Calculated properties

gaseous Mo(PF3)2⁻, doublet, anion of: bis(trifluorophosphine)molybdenum by ωB97M-V//ωB97X-D3(BJ) => relative electronic energy of the quartet state (doublet = 0) 0.36 eV
180° ferroelectric domain wall lying in the (101̄0) plane of wurtzite Al₀.₉₂₆Mg₀.₀₃₇Zr₀.₀₃₇N, zigzag IDB*, single disorder realization, 216 sites by r2SCAN+rVV10 (remark: not checked against measurements) => domain wall formation energy per unit area 229 mJ/m², average domain wall migration barrier per unit area for a one-step advance of a flat wall 479 mJ/m²